| crystal | case | method | remark | Si-O distance at the transition state (a bond that the reaction forms) [Å] | O-H distance at the transition state (a bond that the reaction forms) [Å] | oxygen–hydrogen separation in the transition state for the bond that breaks [Å] | silicon–oxygen separation in the transition state for the bond that breaks [Å] | TS imag. freq. (lower limit) [cm-1] |
|---|---|---|---|---|---|---|---|---|
| amorphous SiO₂ surface with 4.1 fluorine atoms per square nanometer | etch step (*O)2SiF2 + H2O(g) → (*O)SiF2(OH) + *OH (H2O breaking the Si-O back bond; once the site has reacted with 1 HF), at the silicon atom that originally has 1.56 and 1.57 Å Si-F bonds and 1.60 and 1.60 Å Si-O bonds, losing the 1.60 Å bond, 1.45 nm² per cell | r2SCAN+rVV10 | one patch of a glass that a learned potential made; one site of one small amorphous model; the surface is metastable, as it has a lower form | 1.74 | 1.26 | 1.16 | 2.01 | 843 |